adsorbed MoO2I2 on Mo(110) with preadsorbed C at 8.9 atoms/nm², A = 1.12 nm² / r2SCAN+rVV10//rev-vdW-DF2 (remark: the same calculation in rev-vdW-DF2 missed its lab check on clean surfaces; the surface itself rearranges; the layer rearranges into a higher form than its reference, and a lower one may exist; it may split as it lands; the layer has a lower arrangement that the search missed; may include a further rebuilding of the surface) / binding energy to the surface (negative if bound): -7.14 eV
breaking of the Hf-O bond by aqueous F⁻ in hafnium silicate modeled as the cluster Hf(OH)3-OSi(OH)3, 1 M etchant, 3 more waters treated explicitly, bond from the metal to the incoming group forms first / PBE0-D3(BJ)/SMD//B3LYP-D4 (remark: this method missed its lab check; includes the metal's uptake of water; the metal may hold too few waters; forms with a further bridge, which can be much lower, were left out) / G(product complex) − G(separated reactants) at 25 °C: -37.0 kJ mol⁻¹
precursor complex in the gas-phase ligand metathesis of NbI5 with AlH(CH3)2 giving NbHI4 and Al(CH3)2I, singlet state / r2SCAN-D4//ωB97X-D3(BJ) (remark: not checked against measurements) / ΔH_298 with respect to the isolated reactants: -29.7 kJ mol⁻¹
layered Ruddlesden-Popper perovskite Ba3Hf2O7, (001)-oriented film under +2% biaxial strain, space group I4/mmm / r2SCAN+rVV10 (remark: not checked against measurements; functionals give different space groups) / average bond length d_av of Ba: 2.901 angstrom / length of the shortest bond to any barium atom: 2.612 angstrom / effective coordination number of Ba: 9.6 / maximum displacement of barium atoms from their ideal sites: 0.04 angstrom / average bond length d_av of Hf: 2.104 angstrom / length of the shortest bond to any hafnium atom: 2.059 angstrom
monoclinic HfO2 in P2_1/c, No. 14, interstitial palladium diffusion, path: the lowest for long-range travel within one plane, charge +2 / r²SCAN (remark: a rival form or path lies close; not checked against measurements) / energy barrier to migration with the cell volume changed hydrostatically by -1.5%: 3.975 eV / energy barrier to migration with the cell volume changed hydrostatically by +1.5%: 3.477 eV / E_m at -2% biaxial (001) in-plane strain: 3.277 eV / E_m under [100] uniaxial stress at -1% strain: 3.752 eV / E_m under [100] uniaxial stress at +1% strain: 3.672 eV
a free-standing (001) film of 6 cation layers cut from monoclinic (P21/c) HfO2, 2×1 cell, bare, doped with 2 Gd for Hf and 1 O vacancy per 53 Å² cell, dopants in the second cation layer / one-shot HSE06 on r2SCAN+rVV10 orbitals and geometries (remark: not checked against measurements; includes a move of the O vacancy to the surface; the k-mesh can miss a band edge; 4f levels left out) / ionisation energy at the face closer to the dopants: 7.07 eV / ionisation potential of the surface furthest from the dopants: 8.18 eV / electron affinity χ on the dopant side: 2.50 eV / electron affinity E_ea of the film face away from the dopants: 3.61 eV / calculated band gap E_g (counting any surface states): 4.57 eV
H interstitial in amorphous In2O3, sample-averaged / DD-PBE0 + transition-state theory with r2SCAN prefactors (remark: a learned potential made the glass; the activation energy is too high, to judge by measurements) / log D (base 10, D in cm²/s) at 100 °C with E_F pinned at the CBM and trapping in the -1 charge state: -18.3 / log D (base 10, D in cm²/s) at 200 °C with E_F pinned at the CBM and trapping in the -1 charge state: -14.8 / log D (base 10, D in cm²/s) at 300 °C with E_F pinned at the CBM and trapping in the -1 charge state: -12.4 / log D (base 10, D in cm²/s) at 400 °C with E_F pinned at the CBM and trapping in the -1 charge state: -10.8
Si in Fd-3m, No. 227, periodically ordered alloy containing 1 Ge_Si per 2 Si lattice sites, neutral SiGe supercell, space group F-43m, (111)[11-2] shear, all other stress components relaxed / PBEsol / shear force per unit deformed area at 21% shear strain: 5.73 GPa / shear force per unit deformed area at 24.5% shear strain: 5.81 GPa / shear force per unit deformed area at 28% shear strain: 5.90 GPa / shear force per unit deformed area at 29.8% shear strain: 5.96 GPa / shear force per unit deformed area at 31.5% shear strain: 5.91 GPa / shear force per unit deformed area at 33.2% shear strain: 5.68 GPa